Calculated properties

When substitutional P on the N site in In2(CN2)3 (space group R-3c) (atomic chemical potentials pinned by the products of host decomposition) is calculated with r2SCAN with HSE06 band edges (remark: further charges may be stable), the formation energy with the Fermi level at midgap is 3.37 eV.
We ran r2SCAN with HSE06 band edges on substitutional Al on the Si site in sinoite (disilicon dinitride oxide) (remark: further charges may be stable) and found that its unpaired electron count at charge 0 is 1 and its unpaired electron count at charge -1 is 0.00.
We ran r2SCAN with HSE06 band edges on substitutional S on the F site in YSnF7 (space group P21/c) (crystallographic site 4e, x/a = 0.02, y/b = 0.74, z/c = 0.95) (remark: further charges may be stable) and found that its (3+/2+) CTL above the VBM is 1.75 eV, its (3+/2+) CTL below the CBM is 5.91 eV, its (2+/+) CTL above the VBM is 2.84 eV, its (2+/+) CTL below the CBM is 4.83 eV, its (+/0) CTL above the VBM is 3.23 eV and its (+/0) CTL below the CBM is 4.44 eV.
When a neutral Te vacancy defect in Be5Te3Se2 (space group I-4m2) (2c position, (x, y, z) = (0, 0.5, 0.25), tellurium-rich environment) is calculated with r²SCAN, the ΔEf is 4.5 eV.